{"formula": "Cu1 Mn1 P1", "sg": "Pnma, #62", "xc": "r2SCAN meta-GGA", "density of electronic states at εF [per eV per atom]": 0.018}
{"formula": "Ir4 Nd3 Sn13", "sg": "Pm-3n, #223", "xc": "r2SCAN meta-GGA", "density of electronic states at εF [per eV per atom]": 0.34}
{"formula": "Ag2 Al1 Sr6", "sg": "Fmmm, #69", "xc": "r2SCAN meta-GGA", "density of electronic states at εF [per eV per atom]": 0.69}
{"formula": "Cr1 Pd3 Pt12", "sg": "P4/mmm, #123", "xc": "r2SCAN meta-GGA", "density of electronic states at εF [per eV per atom]": 1.66}
{"formula": "NiPtGe2", "sg": "Pmc21", "xc": "r2SCAN meta-GGA", "density of electronic states at εF [per eV per atom]": 0.27}
{"formula": "Be1 Nb1 Pt2", "sg": "P4/mmm, #123", "xc": "r2SCAN meta-GGA", "density of electronic states at εF [per eV per atom]": 0.38}
{"formula": "Zr3Co4As4", "sg": "Pm", "xc": "r2SCAN meta-GGA", "density of electronic states at εF [per eV per atom]": 0.37}
{"formula": "Y2SnSe", "sg": "R-3m", "xc": "r²SCAN+rVV10", "density of electronic states at εF [per eV per atom]": 0.24}
{"formula": "Pt2 Rh6 Ru3", "sg": "P-1, #2", "xc": "r2SCAN meta-GGA", "density of electronic states at εF [per eV per atom]": 1.05}
{"formula": "BiSc2WO8", "sg": "Cmmm", "xc": "r2SCAN meta-GGA", "density of electronic states at εF [per eV per atom]": 0.14}
{"formula": "Ga1 Sn1 Sr1 Zn2", "sg": "I4mm, #107", "xc": "r2SCAN meta-GGA", "density of electronic states at εF [per eV per atom]": 0.23}
{"formula": "Ca2YInO", "sg": "P4/mmm", "xc": "r2SCAN meta-GGA", "density of electronic states at εF [per eV per atom]": 0.073}